GaGeTe (gallium germanium telluride) [R-3m], temperature: 600, doping: 20; PBEsol; inertial (conductivity) effective mass at 600 K with 10²⁰ electrons/cm³ 0.20 m_0; n-type N_v*K* at 600 K and a carrier density of 10²⁰ cm⁻³ 6.5; best-axis power factor S²σ at optimal electron doping at 600 K for a relaxation time of 10 fs 40.2 μW/(cm K²); conductivity effective mass at a hole concentration of 10²⁰ cm⁻³ and 600 K 0.31 m_0; p-type Fermi surface complexity factor N_v*K* at 10²⁰ cm⁻³ and 600 K 1.3; p-type PF_max (best axis, 600 K, τ = 10 fs) 16.3 μW/(cm K²)
BaBe2P2 [I4/mmm], temperature: 600, doping: 20; r²SCAN; inertial (conductivity) effective mass at 600 K with 10²⁰ electrons/cm³ 0.50 m_0; n-type N_v*K* at 600 K and a carrier density of 10²⁰ cm⁻³ 2.1; best-axis power factor S²σ at optimal electron doping at 600 K for a relaxation time of 10 fs 24.4 μW/(cm K²); conductivity effective mass at a hole concentration of 10²⁰ cm⁻³ and 600 K 0.69 m_0; p-type Fermi surface complexity factor N_v*K* at 10²⁰ cm⁻³ and 600 K 2.0; p-type PF_max (best axis, 600 K, τ = 10 fs) 45.5 μW/(cm K²)